First-principles data

V₂NbTaO₆ (space group R3, rhombohedral), Ti_V center (site 1 of 2), 1 out of 8 by optPBE-vdW (remark: doubtful: it includes the strain energy of another functional's geometry) → substitutional energy -1.17 eV